ordered Ta$_{0.5}$Nb$_{0.5}$VO$_5$ (Pm, No. 6) (+1.12% shear strain between [010] and [100]) was studied in PBE (remark: doubtful), where its effective mass of electrons equals 1.75 m_0.

Within PBEsol, MnCoNi6 (P4/mmm) is found to have a near-Fermi-level density of states (DOS, window half-width ≈ 0.2 eV) of 1.200 states/eV per atom, a near-E$_F$ spin polarization of -63.59 % and a largest local magnetic moment (spin contribution) of 3.339 μ_B.

Within BLYP+D3, In3AsSb2 (P3m1) (on the lattice of Ga3AsSb2) is found to have a theoretical electronic band gap of 0.00 eV.

Mn4GaAlP4 (C2/m) was studied in PBE, where its D$_{calc}$ equals 5.557 g/cm^3, its mean nearest-neighbor separation equals 2.360 Å, its lattice parameter a equals 7.876 Å, its lattice parameter b equals 5.566 Å, its lattice constant c equals 6.321 Å and its angle β between the conventional lattice vectors a and c equals 108.2 °.

Within PET-OMAD-S (machine-learned potential), ordered ZnS$_{0.5}$Se$_{0.5}$ (Cm, No. 8) is found to have a volume per atom of 20.8 Å³ per atom.

Within HSEsol, a sheet of MoSSe (remark: doubtful) is found to have an IP of 5.76 eV.

Within GFN1-xTB (tight binding), Ti5CN4 (R-3m) (+1% biaxial strain in the (0001) plane) is found to have an E(ε) − E(0) of 2.917 meV per atom and an average in-plane stress (σ$_{xx}$ + σ$_{yy}$)/2 (tensile > 0) of 4.020 GPa.

Zr2SnPtS8 (C2/c) was studied in GFN1-xTB (tight binding), where its hole effective mass (harmonic mean over directions) equals 0.665 m_0, its highest Γ-point phonon frequency of the simulation cell equals 372.5 1/cm and its relative energy taking the C2/m atomic ordering with 67% unlike-species pairs as zero equals -0.778 meV per atom.